- MoRu4Al3 (P4/mmm), neutral Ru vacancy, 32-atom cell, from the pure elements: OFR2 (remark: doubtful: it includes the strain energy of another functional's geometry) formation enthalpy 2.15 eV
- orthorhombic Ba6Au3AsP2 (Immm): rSCAN (remark: doubtful: it includes the strain energy of another functional's geometry) formation energy referenced to the Fm-3m phases of Ba2AuP and Ba2AuAs -0.108 meV/atom
- monoclinic Cs2Na3Br5 (C2/m): DFT (r2SCAN) ΔEf -1.97 eV per atom
- Na2ThAs2 (P-3m1): DFT-PBEsol bulk modulus 45 GPa